Computed values

| Compound | Space group | Case | Theory | Result |
|---|---|---|---|---|
| LiMgInO3 | Imm2, #44 | - | hybrid DFT (HSE06) | cell length a 3.098 angstrom; b lattice parameter 4.255 angstrom; unit cell dimension c 9.298 angstrom; theoretical density 5.258 g/cm3; ⟨d_NN⟩ 2.123 angstrom; minimum atomic pair distance r_min 2.108 angstrom |
| MoWS3 | Pm, #6 | - | SOGGA11 | D(E) averaged from about 0.4 eV below to about 0.4 eV above E_F 0.384 states/eV per atom; enthalpy of mixing ΔH_mix from the P21/m end members Mo2S3 and W2S3 -6.308 meV per atom |
| Y5AgIn4 | P4/mmm, #123 | - | DFT (r2SCAN) | cell length a 3.585 angstrom; unit cell dimension c 20.19 angstrom; theoretical density 6.474 g/cm3; ⟨d_NN⟩ 3.224 angstrom; minimum atomic pair distance r_min 3.123 angstrom |
| Mg5Hf3 | P4/mmm, #123 | Pb-on-Mg substitution (Pb_Mg) (site 3 of 3), 1/20 substitution | DFT (r2SCAN) | D(E) averaged from about 0.4 eV below to about 0.4 eV above E_F 0.625 states/eV per atom |